Within TM, a two-dimensional crystal of TiCr3Te8 [R-3m] (2L) (remark: doubtful) is found to have a vacuum work function of 5.2 eV.
Within r²SCAN, a substitutional Fe impurity at the Si site in monoclinic Cu2SiS3 [Cc] (sublattice concentration 1/6) is found to have a unit cell dimension a of 6.323 Å, a lattice constant b of 11.10 Å, a c of 6.322 Å, an average of the 4 shortest interatomic distances from the doping site of 2.266 Å and a relative change in mean atomic volume of 0.578 %.